Computed values

According to r2SCAN, ThAg2Rb2S4 (space group #12) has an average Rb-site bond length (11 nearest neighbors) of 3.601 angstrom.